Computed values

GGA-PBE predicts that tetragonal CaB₂C₂ in I4/mcm, no. 140 has a computed band gap of 0.49 eV.

r²SCAN+rVV10 gives the tetragonal HgTe (1 0 0) surface in I-4m2, no. 119 (8.8 Å slab) a density of states within about 0.2 eV of the Fermi energy of 0.353 states/eV per atom.

HSE predicts that a (10-10)-oriented film of MgTe (ca. 7 Å thick) has a computed band gap of 2.19 eV.

r²SCAN+D3(BJ) gives a free-standing 2D crystal of β-InSe (2 ML) (remark: doubtful) a hole effective mass (harmonic mean over directions) of 3.405 m_0.